Computed values

According to WC, Zn substituting for Li in Li3TaO4 (I-43m) (1 in 12) has a net spin magnetic moment per cell of 1 Bohr magnetons and a largest atomic spin magnetic moment of 0.166 Bohr magnetons.
At the mTASK level, O on the H site (O_H) (site 1 of 3) in FrRb4H5 (Immm) (1 in 15) shows a net spin magnetic moment per cell of 1 Bohr magnetons and a largest atomic spin magnetic moment of 0.774 Bohr magnetons.
At the DSH level, P on the S site (P_S) (next to 4 Zn) in MgZn2S3 (P31m) (1 in 18) shows a net spin magnetic moment per cell of 1 Bohr magnetons and a largest atomic spin magnetic moment of 0.267 Bohr magnetons.
At the rev-vdW-DF2+SOC level, a neutral vacancy on the In sublattice (V_In) (site 1 of 2) in MgIn2HfO6 (R3) (40-atom cell) shows a net spin magnetic moment per cell of 2.998 Bohr magnetons, a largest atomic spin magnetic moment of 0.497 Bohr magnetons and a largest magnitude of the atomic orbital moment μL of 0.006 Bohr magnetons.
At the AM05 level, Nb on the Si site (Nb_Si) in β-Sr2SiO4 (1 in 4) shows a net spin magnetic moment per cell of 0.999 Bohr magnetons and a largest atomic spin magnetic moment of 0.521 Bohr magnetons.
At the SOGGA level, Se substituting for Br (site 2 of 5) in CsHf2Br9 (P2/c) (1 in 36) shows a net spin magnetic moment per cell of 1.003 Bohr magnetons and a largest atomic spin magnetic moment of 0.479 Bohr magnetons.
According to r2SCAN+rVV10, Co on the Ru site (Co_Ru) in Ba3Ru2NiO9 (P-3m1) (1 in 4) (remark: not the ground state) has a net spin magnetic moment per cell of 17 Bohr magnetons and a largest atomic spin magnetic moment of 3.080 Bohr magnetons.
At the r²SCAN level, I substituting for S (8-fold site) in CeS2 (P4/nmm) (1 in 16) (remark: doubtful: the cells may be in different spin or electronic states, so their differences needn't come from the stated change) shows a net spin magnetic moment per cell of 7.353 Bohr magnetons.
According to GGA-PBEsol, Cl on the F site (Cl_F) (next to 1 Ca and 2 V) in CaVF4 (I41md) (1 in 16) has a net spin magnetic moment per cell of 12 Bohr magnetons and a largest atomic spin magnetic moment of 2.372 Bohr magnetons.
At the r2SCAN+D3(BJ)-ATM level, Br on the O site (Br_O) in scheelite-type HfGeO4 (1 in 16) shows a net spin magnetic moment per cell of 1 Bohr magnetons and a largest atomic spin magnetic moment of 0.193 Bohr magnetons.
According to LDA, Si substituting for P in FePS (P21/c) (12.5% Si) (remark: doubtful: the moment doesn't fit the electron count, so bands are partly filled on this k-mesh) has a net spin magnetic moment per cell of 0.848 Bohr magnetons and a largest atomic spin magnetic moment of 0.360 Bohr magnetons.
According to r²SCAN, Na on the In site (Na_In) in Ni3In (P63/mmc) (1 in 6) (remark: doubtful) has a net spin magnetic moment per cell of 5.884 Bohr magnetons.
At the optB88-vdW level, Ru on the Ti site (Ru_Ti) in tetragonal SrTiO3 (I4/mcm) (1 in 8) shows a net spin magnetic moment per cell of 2.001 Bohr magnetons and a largest atomic spin magnetic moment of 1.339 Bohr magnetons.
At the rVV10 level, As on the Sn site (As_Sn) in SnC2O4 (C2/c) (1 in 6) shows a net spin magnetic moment per cell of 1 Bohr magnetons and a largest atomic spin magnetic moment of 0.051 Bohr magnetons.
According to r²SCAN, Se on the S site (Se_S) in Np4SO3 (Pm-3m) (1 in 4) has a net spin magnetic moment per cell of 62.83 Bohr magnetons and a largest atomic spin magnetic moment of 3.897 Bohr magnetons.
According to GGA-PBEsol, a neutral vacancy on the Tl sublattice (V_Tl) in TlCdZrF7 (Cmcm) (40-atom cell) has a net spin magnetic moment per cell of 1 Bohr magnetons and a largest atomic spin magnetic moment of 0.355 Bohr magnetons.
At the r²SCAN level, a neutral Br antisite on the Hg site (Br_Hg) in Ag2HgBr4 (I-42m) (35-atom cell) shows a net spin magnetic moment per cell of 1 Bohr magnetons and a largest atomic spin magnetic moment of 0.092 Bohr magnetons.
At the rVV10 level, Bi on the Te site (Bi_Te) in InGa3TeSe3 (P3m1) (1 in 4) (remark: doubtful: the moment doesn't fit the electron count, so bands are partly filled on this k-mesh) shows a net spin magnetic moment per cell of 0.550 Bohr magnetons and a largest atomic spin magnetic moment of 0.096 Bohr magnetons.
According to GGA-PBEsol, Mn on the Ca site (Mn_Ca) in CaAl2O4 (P21/m) (1 in 4) has a net spin magnetic moment per cell of 5 Bohr magnetons and a largest atomic spin magnetic moment of 4.326 Bohr magnetons.
According to r2SCAN+D3(BJ), a neutral vacancy on the Br sublattice (v_Br) in VBr2 (P-3m1) (27-atom cell) (remark: not the ground state) has a net spin magnetic moment per cell of 28 Bohr magnetons and a largest atomic spin magnetic moment of 2.830 Bohr magnetons.
At the LDA level, In on the Zn site (In_Zn) (site 1 of 3) in Cd2HgZn3S6 (P3m1) (1 in 12) (remark: doubtful) shows a net spin magnetic moment per cell of 0.326 Bohr magnetons and a largest atomic spin magnetic moment of 0.070 Bohr magnetons.
At the SCAN+rVV10 level, Al on the Hg site (Al_Hg) (site 3 of 3) in Cd3Hg3S5Te (P3m1) (1 in 9) (remark: doubtful) shows a net spin magnetic moment per cell of 0.334 Bohr magnetons and a largest atomic spin magnetic moment of 0.037 Bohr magnetons.
At the LDA+SOC level, Fe on the Ru site (Fe_Ru) in Mo2RuAl5 (P4/mmm) (1 in 4) (remark: doubtful) shows a net spin magnetic moment per cell of 1.43 Bohr magnetons.
According to r²SCAN, Al on the Si site (Al_Si) in ZnTiSiO5 (Cc) (1 in 4) has a net spin magnetic moment per cell of 1 Bohr magnetons and a largest atomic spin magnetic moment of 0.675 Bohr magnetons.